{"compound": "MnPdTe₂", "space_group": "#160", "system": "Bi_{Te} (next to 3 Mn and 1 Pd), site fraction 1/14", "method": "r2SCAN+rVV10", "a [Å]": 4.112, "c-axis length [Å]": 20.96, "mean dopant–neighbour distance over the 4 closest atoms [Å]": 2.784, "relative change in mean atomic volume [%]": -0.172}
{"compound": "SnGeSi₆", "space_group": "#38", "system": "neutral Ge_{Si} (next to 2 Ge and 2 Si), relative to the pure elements, supercell of 64 atoms", "method": "r2SCAN+SOC", "remark": "doubtful: it includes the strain energy of another functional's geometry", "formation enthalpy [eV]": -0.1}
{"compound": "LaScPd₂Ga₂", "space_group": "#164", "method": "DFT-r2SCAN", "atomic volume [A^3/atom]": 20}
{"compound": "HgZn₃S₄", "space_group": "#215", "system": "Cd_{Hg}, site fraction 1/4", "method": "SevenNet-l3i5 (machine-learned potential)", "ΔE_sub [eV]": -1.1}
{"compound": "UAsSb", "space_group": "#129", "system": "neutral Sb_{As}, supercell size: 24 atoms", "method": "DFT-r2SCAN", "average DOS within approximately ±0.4 eV of the Fermi level [states/eV per atom]": 1.057, "spin polarization near EF [%]": -15.38, "largest atomic spin magnetic moment [μ_B]": 2.063}
{"compound": "(112̄0) Pb₂SnSTe₂ surface", "space_group": "#164", "system": "8.8 Å thick film", "method": "vdW-DF2", "ionisation energy [eV]": 4.5}
{"compound": "Sr₂CuPd", "space_group": "#8", "method": "DFT-PBEsol", "average DOS within approximately ±0.4 eV of the Fermi level [states/eV per atom]": 0.583, "enthalpy of mixing ΔH_mix from the R3̄m end members SrCu and SrPd [meV per atom]": -60.72}
{"compound": "Ni₃GeSe₄", "space_group": "#121", "method": "HISS", "average DOS within approximately ±0.2 eV of the Fermi level [states/eV per atom]": 0.501}